At the PBEsol level, YAg₅ intermetallic (C2/m) (remark: doubtful: it relaxed to a cell whose proportions differ from the given one's by over 8%) shows a bulk modulus of 97 GPa.
At the r2SCAN level, CaMgAl₄ intermetallic (F4̄3m) shows a bulk modulus of 64 GPa.
According to PBEsol, Ti₃Mo₅ intermetallic (P4/mmm) (lattice parameters set to Ti₃Co₅ values) has a bulk modulus of 466 GPa.
According to SevenNet-0 (machine-learned potential), SiGe (Pnnm) has a bulk modulus of 70 GPa.
According to PBEsol, CeS (Fm-3m) has a bulk modulus of 100 GPa. Experimentally, it has a bulk modulus of 82 GPa (static compression).
At the MACE-MPA-0+D3(BJ) (machine-learned potential) level, Ga₂AgCuS₃Te (Cm) shows a bulk modulus of 63 GPa.
According to PET-OMat-S (machine-learned potential), NbCo₂Al intermetallic (P4/mmm) has a bulk modulus of 185 GPa.
At the optPBE-vdW level, Mg2Ga2S2Se3 (P-3m1) shows a bulk modulus of 34 GPa.